DFT results

compound	case	method	remark	electron affinity from the bulk CBM, averaged over both surfaces [eV]
freestanding (011)-oriented monoclinic HfO₂ (P21/c) thin film with a thickness of 4 cation layers	bare	one-shot HSE06 on r2SCAN+rVV10 orbitals and geometries	not checked against measurements; the k-mesh can miss a band edge	1.37